First-principles data

Pb3VCl8 in C222; r2SCAN+U+rVV10; c-axis hole effective mass 2.4 m_e; hole eff. mass (a direction) 2.6 m_e; hole effective mass along [010] 12 m_e
orthorhombic C<sub>12</sub>H<sub>8</sub>Br<sub>2</sub>MnN<sub>4</sub> in Pnnm; r2SCAN+rVV10; c-axis hole effective mass 1.2 m_e; hole eff. mass (a direction) 9.4 m_e
triclinic Bi<sub>17</sub>W<sub>3</sub>O<sub>33</sub> in P1; r2SCAN+U; hole mass m<sub>h</sub> at 6 degrees from [10−1] 2.0 m_e; hole mass m<sub>h</sub> at 11 degrees from [111] 10 m_e; hole mass m<sub>h</sub> at 10 degrees from [1−11] 24 m_e
triclinic C<sub>13</sub>H<sub>17</sub>N<sub>3</sub>O<sub>4</sub> in P-1; r2SCAN+rVV10; hole mass m<sub>h</sub> at 14 degrees from [101] 2.9 m_e; hole effective mass along [10−1] 14 m_e
orthorhombic Cd<sub>2</sub>At<sub>3</sub>Br in Pmm2; r2SCAN+rVV10; hole eff. mass (a direction) 0.37 m_e; c-axis hole effective mass 6.2 m_e; hole effective mass along [010] 10 m_e
rhombohedral Rb<sub>3</sub>Y<sub>3</sub>PtO<sub>8</sub> in R-3m; DFT-r2SCAN; hole effective mass m<sub>h</sub>* in the (001) plane 2.1 m_e; c-axis hole effective mass 4.3 m_e
tetragonal Ba<sub>2</sub>CdS<sub>2</sub>F<sub>2</sub> in P-4m2; DFT-r2SCAN; hole effective mass m<sub>h</sub>* in the (001) plane 1.1 m_e
triclinic C<sub>4</sub>H<sub>26</sub>B<sub>14</sub>N<sub>4</sub>O<sub>26</sub> in P-1; r2SCAN+rVV10; hole mass m<sub>h</sub> at 3 degrees from [110] 8.8 m_e